- zero-bias MIM junction of FE ZrO2(001) (Pca2_1) with Mo(110) on both sides, 8 cation planes thick, bcc Mo strained to fit the film, abrupt single-domain model, polarization counted from cubic fluorite, with 1/2 N added for each outermost cation at its top interface, polarized toward the top interface: PBEsol on r2SCAN+rVV10 geometries (remark: the same calculation in HSE06 missed its lab check) conduction-band offset from the electrode Fermi level (P away from the interface) 1.14 eV, n-type Schottky barrier with polarisation pointing towards the interface 0.70 eV, hole injection barrier at the electrode from which the polarization points away 2.72 eV, Φ_p (P pointing toward the interface) 3.17 eV
- luzonite-type AlAs4Ga3, C replacing As (CAs), atomically ordered alloy, growth limit most favourable to defect formation, carbon and arsenic chemical potentials of 0 and -0.86 eV, respectively, measured from the elements: r2SCAN with HSE06 band edges (remark: not checked against measurements) energy of formation for net charge -1 with the electron chemical potential at the VBM 2.21 eV, defect formation energy with E_F halfway between the VBM and CBM 1.37 eV